r²SCAN gives Rh₂TiSn (#139) a volume of 15.5 Å³ per atom.
r²SCAN predicts that ScHf3As4 (I4/mmm) has a mean Bader charge (Sc) of 1.61 e, a mean Bader charge (Hf) of 1.75 e and a mean Bader charge (As) of -1.72 e.
r²SCAN gives FeOs₂Be₃ (#194) a colour CIELAB (L*) of 82, a colour CIELAB (a*) of 1, a colour CIELAB (b*) of 4 and a colour CIELAB (C*) of 4.
r²SCAN predicts that Sc₆Ru₅Pt (#71) has a colour CIELAB (L*) of 72, a colour CIELAB (a*) of -2, a colour CIELAB (b*) of 5 and a colour CIELAB (C*) of 5.
r²SCAN+U gives Y₂MgMnO₆ (#12) an elastic constant (C11) of 297 GPa, an elastic constant (C12) of 84.1 GPa, an elastic constant (C13) of 125 GPa, an elastic constant (C22) of 309 GPa, an elastic constant (C23) of 110 GPa and an elastic constant (C33) of 313 GPa.
r²SCAN gives Y₂ScPt₂In₃ (#38) a mean Bader basin volume (Y) of 15.3 Å³, a mean Bader basin volume (Sc) of 11.6 Å³, a mean Bader basin volume (Pt) of 27.6 Å³ and a mean Bader basin volume (In) of 27.0 Å³.
r²SCAN gives Ta₂W₂Ru (#139) an elastic constant (C11) of 406 GPa, an elastic constant (C12) of 247 GPa, an elastic constant (C13) of 192 GPa, an elastic constant (C33) of 443 GPa, an elastic constant (C44) of 114 GPa and an elastic constant (C66) of 113 GPa.
r²SCAN gives K₂Sc₂SnO₆ (#12) an electron mass (along b) of 0.51 m_e, an electron mass (at 3° from a) of 0.54 m_e and an electron mass (at 3° from the normal to the ab plane) of 0.80 m_e.
r²SCAN gives TiMnP (#189) a plasma frequency of 2.24 eV, a rms Fermi velocity of 2.33 ×10⁵ m/s, a resistivity times mean free path of 24.7 ×10⁻¹⁶ Ω m², a lowest plasma frequency of 1.99 eV, a highest plasma frequency of 2.66 eV and a resistivity times mean free path along best axis of 17.9 ×10⁻¹⁶ Ω m².
r²SCAN predicts that YMg₃Ag₂ (#12) has a formation energy of -0.15 eV per atom.
r²SCAN gives Mg2ZnGa (P4/mmm) a quadrupole coupling size (Zn) of 1.78 MHz, a highest NQR line (Zn) of 0.535 MHz, a field gradient Vzz (Ga) of -1.11 ×10²¹ V/m², a field gradient's asymmetry (Ga) of 0.00, a quadrupole coupling size (Ga) of 4.61 MHz and a highest NQR line (Ga) of 2.30 MHz.
r²SCAN+rVV10 gives AgCuCdGeSe₄ (#82) an electron density of states mass of 0.040 m_e, an effective density of conduction states at 300 K of 2e+17 per cm³, a distance to the next conduction band of 1.87 eV, a hole mass of 0.67 m_e, a hole density of states mass of 1.3 m_e and an effective density of valence states at 300 K of 3.9e+19 per cm³.
r²SCAN+rVV10 predicts that K4La3PuTe8 (R-3m) has a volume of 37.9 Å³ per atom.
r²SCAN predicts that Hf₂ZrFe₃ (#123) has a largest spin moment within a sphere of 1.18 μB.
r²SCAN predicts that HfTa₄Mo (#12) has a colour CIELAB (L*) of 77, a colour CIELAB (a*) of 3, a colour CIELAB (b*) of 4 and a colour CIELAB (C*) of 5.
r²SCAN gives Cr₅B₂As (#140) a mean Bader basin volume (Cr) of 10.2 Å³, a mean Bader basin volume (B) of 9.6 Å³ and a mean Bader basin volume (As) of 17.6 Å³.